First-principles data

Ti5In4Ge [P4/mmm, tetragonal]; r2SCAN; electronic density of states near the Fermi level (within about 0.2 eV) 0.672 states/eV per atom
W3NbAl2N2 [P3m1, trigonal], lattice parameters set to Ti3NbAl2N2 values; rSCAN; electronic density of states near the Fermi level (within about 0.2 eV) 0.782 states/eV per atom
Mg4RhAu [Cmmm, orthorhombic]; HSE06; electronic density of states near the Fermi level (within about 0.2 eV) 0.319 states/eV per atom
SrAg4Zn [P-6m2, hexagonal], (0001) plane strained biaxially by +1%; WC (remark: doubtful); electronic density of states near the Fermi level (within about 0.2 eV) 0.447 states/eV per atom
Cu2Al [I4/mmm, tetragonal]; r2SCAN; electronic density of states near the Fermi level (within about 0.2 eV) 0.219 states/eV per atom; average Fermi velocity 10.96 10⁵ m/s; Voigt–Reuss–Hill shear modulus 49.43 GPa; aggregate Young's modulus Y (VRH) 133.3 GPa; elastic constant C11 164.4 GPa; elastic constant C12 153.6 GPa
VCo [Pm-3m, cubic], uniaxial strain ε = -1.5% along [111]; HSE03; electronic density of states near the Fermi level (within about 0.2 eV) 0.296 states/eV per atom; spin polarization near EF 55.42 %; maximum local spin moment 1.791 Bohr magnetons
CaYB2S6 [R-3, rhombohedral], P = 1 GPa; PBEsol; electronic density of states near the Fermi level (within about 0.2 eV) 0.680 states/eV per atom
Nb2Ir3Co3 [P-6m2], on the lattice of Mo2Ir3Co3; r2SCAN; electronic density of states near the Fermi level (within about 0.2 eV) 0.688 states/eV per atom; spin polarization near EF -40.69 %; maximum local spin moment 1.253 Bohr magnetons